Computed values

formula & symmetry & case & theory & remark & result \\
\hline
TiTaRu$_2$Ga$_4$ & P4mm & - & PET-OMat-S (machine-learned potential) & - & second-order elastic constant C$_{44}$ 21.72 GPa; Poisson's ratio (Voigt–Reuss–Hill average) 0.352; longitudinal wave speed c$_L$ in a polycrystal 4.223 km/s; polycrystalline transverse sound velocity 2.018 km/s; Debye temperature derived from elastic moduli 267.8 K \\
Ta$_3$V$_3$N$_{10}$ & Amm2 & (001) in-plane biaxial strain of +1%, no out-of-plane cell relaxation & TM & doubtful & effective mass of electrons 0.72 mₑ \\
Cs2KRbMg2Cd2Sb4 & Fmm2 & - & PBEsol & - & V/N 34.0 Å³ per atom \\
NbWSe2Te2 & P3m1 & +0.5% biaxial strain in the (0001) plane & r2SCAN+rVV10 & - & V/N 24.2 Å³ per atom \\
ordered SrSe$_{0.25}$Te$_{0.75}$ & Cmmm & uniaxial strain ∥ [100]: -2.4% & PBEsol & - & V/N 34.1 Å³ per atom \\
Ca$_3$NiMnO$_6$ & R$\bar{3}$c & -2.4% equibiaxial strain in (11$\bar{2}$0) & PBEsol+U & not the ground state & net spin moment 0.45 Bohr magnetons per atom \\
CsLaCdTe$_3$ & Cmcm & uniaxial strain ∥ [100]: +0.75% & HSE06 & - & calculated E$_{gap}$ 2.50 eV \\
Pb$_5$SnZnSe$_7$ & R3m & uniaxial strain ∥ [0001]: +1% & BEEF-vdW & - & calculated E$_g$ (direct) 0.798 eV \\